First-principles data

tetragonal BaTiO3, Eu on the Ba site by r²SCAN with HSE06 band edges (remark: By its imaginary polar vibration the perfect crystal would distort at 0 K, and these numbers are for the undistorted form) -> unpaired electrons (charge +1) 6, unpaired electrons (charge 0) 7, unpaired electrons (charge -1) 8
Mg2SeS [R-3m], Yb on Mg's site by r²SCAN with HSE06 band edges -> unpaired electrons (charge +1) 1, unpaired electrons (charge 0) 0.00